Within r²SCAN, cubic HfRu3C in Pm-3m, #221 is found to have an average DOS within approximately ±0.4 eV of the Fermi level of 0.298 states/eV per atom.

trigonal Hf5Se9Te in P3m1, #156 was studied in r²SCAN, where its average DOS within approximately ±0.4 eV of the Fermi level equals 0.153 states/eV per atom.

Ca2CoCu2O5 in Cmmm was studied in r²SCAN, where its average DOS within approximately ±0.4 eV of the Fermi level equals 0.321 states/eV per atom, its electron spin polarization in an energy window around EF equals -34.18 % and its highest spin moment of any atom equals 1.976 Bohr magnetons.

In replacing Pd in rhombohedral PtPd3Al3Ge in R3, #146 (1 in every 12 substituted) was studied in HISS, where its average DOS within approximately ±0.4 eV of the Fermi level equals 0.244 states/eV per atom.

Fe replacing Co in hexagonal RhCo3 in P63/mmc, #194 (1 in every 18 substituted) was studied in HSE06, where its average DOS within approximately ±0.4 eV of the Fermi level equals 0.368 states/eV per atom, its electron spin polarization in an energy window around EF equals -40.60 %, its M_tot per cell equals 42.57 Bohr magnetons and its highest spin moment of any atom equals 3.361 Bohr magnetons.

Within r²SCAN, a neutral Hf-on-In antisite defect in orthorhombic Hf2Zn3In in Fmmm, #69 (36-atom supercell) is found to have an average DOS within approximately ±0.4 eV of the Fermi level of 0.475 states/eV per atom.

Within HSE06, tetragonal HfTiGe in I4/mmm, #139 is found to have an average DOS within approximately ±0.4 eV of the Fermi level of 0.683 states/eV per atom.

monoclinic SrRuPb2O6 in P21/c, #14 was studied in PBEsol, where its average DOS within approximately ±0.4 eV of the Fermi level equals 0.373 states/eV per atom, its electron spin polarization in an energy window around EF equals 12.57 %, its Hill shear modulus equals 34.05 GPa, its Hill Young's modulus EH equals 91.06 GPa, its highest spin moment of any atom equals 0.997 Bohr magnetons and its Poisson's ratio (Voigt–Reuss–Hill average) equals 0.337.

Within LDA, A-site-ordered perovskite YFe4Cu3O12 is found to have an average DOS within approximately ±0.4 eV of the Fermi level of 0.591 states/eV per atom, an electron spin polarization in an energy window around EF of -22.92 % and a highest spin moment of any atom of 2.418 Bohr magnetons.

Within PBEsol, Ga replacing Sb in rhombohedral PdPt2Sb2 in R-3m, #166 (1 in every 14 substituted) is found to have an average DOS within approximately ±0.4 eV of the Fermi level of 0.396 states/eV per atom.

Zn replacing Ni in cubic RhPdNiAl in F-43m, #216 (1 in every 8 substituted) was studied in WC, where its average DOS within approximately ±0.4 eV of the Fermi level equals 1.046 states/eV per atom, its electron spin polarization in an energy window around EF equals -45.14 % and its highest spin moment of any atom equals 0.606 Bohr magnetons.

Within HSE06, P substituting for As (next to 2 Hf and 4 La) in La4HfAs5 in I4 (1 in 15) is found to have an average DOS within approximately ±0.4 eV of the Fermi level of 0.206 states/eV per atom.

tetragonal Y3Pd12Bi in P4/mmm, #123 was studied in mBEEF, where its average DOS within approximately ±0.4 eV of the Fermi level equals 0.445 states/eV per atom.

The neutral H interstitial in hexagonal Zr4C3Si in P63/mmc, #194 (64-atom supercell) was studied in r2SCAN-L (remark: doubtful), where its average DOS within approximately ±0.4 eV of the Fermi level equals 0.220 states/eV per atom.

Within PBEsol, the neutral N interstitial in monoclinic YCo3 in C2/m, #12 (36-atom supercell) is found to have an average DOS within approximately ±0.4 eV of the Fermi level of 1.291 states/eV per atom, an electron spin polarization in an energy window around EF of -49.72 %, a M_tot per cell of 27.41 Bohr magnetons and a highest spin moment of any atom of 1.460 Bohr magnetons.

tetragonal Ti2Ni2Cu2InAl in P-4m2, #115 was studied in HSEsol, where its average DOS within approximately ±0.4 eV of the Fermi level equals 0.353 states/eV per atom.

Within HSE06, Sn replacing In in rock salt InAs (1 in every 16 substituted) is found to have an average DOS within approximately ±0.4 eV of the Fermi level of 0.492 states/eV per atom.

Bi substituting for S (site 7 of 8) in NbW3S8 in Pm (1 in 32) was studied in TM, where its average DOS within approximately ±0.4 eV of the Fermi level equals 0.270 states/eV per atom.

A neutral Ca-on-Al antisite (site 1 of 5) in Ca2AgAl7 in P4mm (40-atom cell) was studied in r2SCAN+SOC, where its average DOS within approximately ±0.4 eV of the Fermi level equals 0.278 states/eV per atom.

Within HSE06, a neutral Ag vacancy (5-fold site) in tetragonal Ba2MgAg3Sn4 in P-4m2, #115 (30-atom supercell) is found to have an average DOS within approximately ±0.4 eV of the Fermi level of 0.403 states/eV per atom.

Cd replacing Zn (site 2 of 2) in tetragonal Zr4NiZn3 in P4/mmm, #123 (1 in every 12 substituted) was studied in r²SCAN, where its average DOS within approximately ±0.4 eV of the Fermi level equals 0.762 states/eV per atom.

Within mBEEF, tetragonal Ti2TaNbAl11Hg in P4/mmm, #123 is found to have an average DOS within approximately ±0.4 eV of the Fermi level of 0.424 states/eV per atom.

Within r2SCAN+D3(BJ)-ATM, monoclinic Y4BiAs2Se in P2/m, #10 is found to have an average DOS within approximately ±0.4 eV of the Fermi level of 0.261 states/eV per atom.

Au replacing Ir (site 2 of 3) in orthorhombic MgLa2Ir4Si3 in C222, #21 (1 in every 12 substituted) was studied in SG4, where its average DOS within approximately ±0.4 eV of the Fermi level equals 0.571 states/eV per atom.

Within r²SCAN, a neutral Tl vacancy (site 1 of 2) in trigonal Mg2Tl in P31m, #157 (54-atom supercell) is found to have an average DOS within approximately ±0.4 eV of the Fermi level of 0.360 states/eV per atom.

Within r²SCAN, orthorhombic LaPdGa4 in Cmcm, #63 is found to have an average DOS within approximately ±0.4 eV of the Fermi level of 0.307 states/eV per atom.

A neutral Pd vacancy in cubic Ti6IrPd in Pm-3, #200 (32-atom supercell) was studied in OFR2, where its average DOS within approximately ±0.4 eV of the Fermi level equals 1.427 states/eV per atom.

Pb replacing Tl in orthorhombic Li2Tl in Cmcm, #63 (1 in every 12 substituted) was studied in WC, where its average DOS within approximately ±0.4 eV of the Fermi level equals 0.281 states/eV per atom.

A substitutional Ti atom in hcp Co (4.17% Ti doping) was studied in PBEsol (remark: doubtful), where its average DOS within approximately ±0.4 eV of the Fermi level equals 1.034 states/eV per atom, its electron spin polarization in an energy window around EF equals -38.91 %, its M_tot per cell equals 33.11 Bohr magnetons and its highest spin moment of any atom equals 1.597 Bohr magnetons.

Within r²SCAN, monoclinic Mg2ZnHgF4 in P2/m, #10 is found to have an average DOS within approximately ±0.4 eV of the Fermi level of 0.112 states/eV per atom and a mixing enthalpy with respect to R-3m MgHgF2 and R-3m MgZnF2 of 0.487 meV per atom.

Within r2SCAN+D3(BJ)-ATM, P replacing N in monoclinic CaLa2SnN in P2/m, #10 (1 in every 6 substituted) is found to have an average DOS within approximately ±0.4 eV of the Fermi level of 0.481 states/eV per atom.

Within HSEsol, monoclinic La2AgSi2 in C2/m, #12 is found to have an average DOS within approximately ±0.4 eV of the Fermi level of 0.484 states/eV per atom.